First-principles data

[DFT (PBE)] trigonal Te (P3121), (0001) face, 9.9 Å film: distance between the film's outermost nuclei = 7.170 Å
[DFT (PBEsol)] CaH2 (Fm-3m), (110) face, 22.8 Å film: distance between the film's outermost nuclei = 20.94 Å, shortest distance between two atoms = 2.227 Å